Simulation summary

At the HSE06+D3 level, an atomically thin sheet of InGaSe<sub>2</sub> (space group Pmm2) (1 ML) shows an ionisation energy of 6.30 eV.